| formula | symmetry | case | method | average Li–Ge bond length (4 bonds of the defect Li, 64-site supercell, single k-point) [Å] |
|---|---|---|---|---|
| diamond-cubic Ge | Fd-3m | Sn on Ge's site next to interstitial Li, at the measured lattice, charge +1, C2v symmetry | RPBE | 2.553 |